Cu$_2$SnCl$_6$ (R$\bar{3}$, rhombohedral), atomically thin sheet, 1-layer-thick film | HSE06+D3 | ionization energy: 6.97 eV
GeHfO$_3$(11$\bar{2}$0) surface (R3m, rhombohedral), 11.5 Å thick | DFT-PBEsol | ionization energy: 5.66 eV
Al$_3$AsSb$_2$(100) surface (I$\bar{4}$m2, tetragonal), 8.5 Å thick | r²SCAN+rVV10 | ionization energy: 5.14 eV
PtSnS(100) surface (Pca2$_1$, orthorhombic), 9.2 Å thick | DFT-PBEsol | ionization energy: 4.58 eV